Calculated properties

Crystal & Space group & System & Theory & Result & experimental value \\
\hline
monoclinic Hg$_{3}$K$_{2}$Pb$_{2}$S$_{8}$ & C2, #5 & - & GGA-PBEsol & calculated band gap 0.8 eV & - \\
tetragonal Co$_{2}$RuTa & P4/mmm, #123 & +4.5% shear, axes [001] and [110] & GGA-PBE & density of states within about 0.2 eV of the Fermi level 1.091 states/eV per atom; mean Fermi velocity 3.082 10⁵ m/s; energy relative to the unstrained cell 14.15 meV/atom; shear stress 7.795 GPa & - \\
trigonal ordered Ga$_{0.5}$Al$_{0.5}$N & P3m1, #156 & P3m1 ordered phase, 12% dissimilar pairs & PET-OMAD-S (machine-learned potential) & energy relative to the P3m1 order with 25% unlike pairs -0.516 meV/atom & - \\
hexagonal ordered Sr$_{0.5}$Ca$_{0.5}$O & P$\bar{6}$m2, #187 & uniaxial strain ε = +1% along [1$\bar{1}$00] & GGA-PBEsol & mean transverse strain -0.235 % & - \\
CoFe & P21/m & - & RPBE & density of states within about 0.2 eV of the Fermi level 0.819 states/eV per atom; mean Fermi velocity 3.426 10⁵ m/s; spin polarisation near the Fermi level -64.90 %; largest spin moment on one atom 2.733 μB & CoFe (Pm-3m): ordered moment 2.8 μB (for Fe, ordered alloy, approximate, neutron diffraction and magnetization) \\
TiMoC2 & R-3m & at 9 GPa & GGA-PBE & density of states within about 0.2 eV of the Fermi level 0.323 states/eV per atom; mean Fermi velocity 5.404 10⁵ m/s & - \\
rutile TiO2 & P42/mnm & - & GGA-PBEsol & mean electronic relative permittivity 7.960; long-wavelength refractive index (mean over directions) 2.821 & electronic permittivity 7.37 (rutile, weighted mean over directions), refractive index 2.71 (rutile, average) \\
HfMoN2 & Imm2 & -0.5% uniaxial strain along [100] & GGA-PBE & volume 11 Å³ per atom & - \\
Ti3Ta2Co4Cu & P4mm & - & GGA-PBEsol & energy of formation -0.2 eV per atom & - \\
monoclinic CTaW & C2/m, #12 & (001)-plane biaxial strain: -1.2% & MACE-MPA-0 (machine-learned potential) & energy relative to the unstrained cell 6.914 meV/atom; mean in-plane stress, positive in tension -7.135 GPa & - \\
trigonal MoS$_{3}$SeTa & P3m1, #156 & (0001)-plane biaxial strain: +1% & GGA-PBEsol & density of states within about 0.2 eV of the Fermi level 0.437 states/eV per atom & - \\
CuAu-ordered GaAlAs2 & P-4m2 & - & GGA-PBEsol & lowest optical phonon at the zone centre (negative if imaginary) 81.52 cm⁻¹ & - \\